First-principles data

tetragonal ordered Ta0.5Nb0.5Sn2 (space group #97), +4.5% (110) biaxial strain, out-of-plane dimension fixed by r2SCAN+SOC -> N(E) within ~0.2 eV of E_F 0.594 states/eV per atom
monoclinic Ti2V2Si2C (space group #8) by r2SCAN -> N(E) within ~0.2 eV of E_F 0.596 states/eV per atom
Fe5Pt4Ni (space group Pmmm), +1.2% biaxial strain in the (001) plane by HSE06 -> N(E) within ~0.2 eV of E_F 0.364 states/eV per atom, spin polarization around the Fermi energy -46.58 %, largest local spin magnetic moment μ_spin 3.491 μB
orthorhombic Ag5Al (space group #65) by PBEsol -> N(E) within ~0.2 eV of E_F 0.290 states/eV per atom
LiCoN (space group Pmn21), +4.5% biaxial strain in the (010) plane, other dimensions held by HSE06 -> N(E) within ~0.2 eV of E_F 0.319 states/eV per atom
orthorhombic La3LuCo4Sn2 (space group #38) by SOGGA -> N(E) within ~0.2 eV of E_F 0.903 states/eV per atom, spin polarization around the Fermi energy -10.52 %, largest local spin magnetic moment μ_spin 0.554 μB
tetragonal Sc4IrCo (space group #123) by BLYP (remark: doubtful) -> N(E) within ~0.2 eV of E_F 0.905 states/eV per atom
orthorhombic SbAl2NAs2 (space group #44), at the lattice parameters of SbGa2NAs2 by r2SCAN -> N(E) within ~0.2 eV of E_F 0.294 states/eV per atom
trigonal Co2Al2Ge (space group #164) by HSE12s -> N(E) within ~0.2 eV of E_F 0.404 states/eV per atom
tetragonal Mn2RuAuSb2 (space group #115), uniaxial [110] strain of +2% by LDA -> N(E) within ~0.2 eV of E_F 0.457 states/eV per atom, spin polarization around the Fermi energy 75.46 %, largest local spin magnetic moment μ_spin 3.513 μB, elastic strain energy 1.585 meV atom⁻¹, uniaxial stress (tension positive) 1.334 GPa
hexagonal ordered Ta0.5Nb0.5Ir3 (space group #187), (0001) biaxial strain, ε = +3% by TM -> N(E) within ~0.2 eV of E_F 0.397 states/eV per atom, elastic strain energy 55.64 meV atom⁻¹, average in-plane normal stress (+ tensile, − compressive) 18.81 GPa
hexagonal LuV2 (space group #191), at the lattice parameters of UV2 by HISS -> N(E) within ~0.2 eV of E_F 0.622 states/eV per atom, mean Fermi velocity ⟨v_F⟩ 3.207 10⁵ m/s
cubic WMn2 (space group #227) by LDA -> N(E) within ~0.2 eV of E_F 1.200 states/eV per atom
tetragonal LaFe2Zn2C (space group #123), at the lattice parameters of LaRu2Zn2C by HSE06 -> N(E) within ~0.2 eV of E_F 0.429 states/eV per atom, spin polarization around the Fermi energy 19.01 %, second-order elastic constant C11 61.58 GPa, second-order elastic constant C12 169.6 GPa, second-order elastic constant C13 64.56 GPa, second-order elastic constant C33 193.3 GPa
orthorhombic Ti2Cu3Ga (space group #65) by BEEF-vdW -> N(E) within ~0.2 eV of E_F 0.920 states/eV per atom, spin polarization around the Fermi energy 9.75 %, largest local spin magnetic moment μ_spin 0.743 μB
tetragonal Ba2Fe2OSe2Br2 (space group #139) by r2SCAN -> N(E) within ~0.2 eV of E_F 0.182 states/eV per atom, spin polarization around the Fermi energy -29.13 %, largest local spin magnetic moment μ_spin 3.511 μB
hexagonal Sc3CoGa3Ge2 (space group #189) by PBEsol -> N(E) within ~0.2 eV of E_F 0.284 states/eV per atom
tetragonal Cd3LaZr2 (space group #123), at the lattice parameters of Mg3LaZr2 by r2SCAN -> N(E) within ~0.2 eV of E_F 0.967 states/eV per atom
PbSiCSn (space group Pmm2), on the lattice of GeSiCSn by r2SCAN -> N(E) within ~0.2 eV of E_F 0.194 states/eV per atom
epsilon-Ag3Sn (space group #59) by r2SCAN -> N(E) within ~0.2 eV of E_F 0.256 states/eV per atom
tetragonal NiPt6In (space group #123) by PBEsol -> N(E) within ~0.2 eV of E_F 1.235 states/eV per atom
monoclinic PdPtB (space group #10), (001) biaxial strain, ε = +2.25% by PBEsol -> N(E) within ~0.2 eV of E_F 0.295 states/eV per atom, elastic strain energy 6.236 meV atom⁻¹, average in-plane normal stress (+ tensile, − compressive) 3.054 GPa
L12 Pt3Sn, uniaxial [111] strain of +1% by r2SCAN -> N(E) within ~0.2 eV of E_F 0.287 states/eV per atom, mean Fermi velocity ⟨v_F⟩ 3.166 10⁵ m/s, elastic strain energy 0.951 meV atom⁻¹, uniaxial stress (tension positive) 1.915 GPa
tetragonal LaAg4Al2 (space group #139), at the lattice parameters of LaPd4Al2 by BEEF-vdW -> N(E) within ~0.2 eV of E_F 0.417 states/eV per atom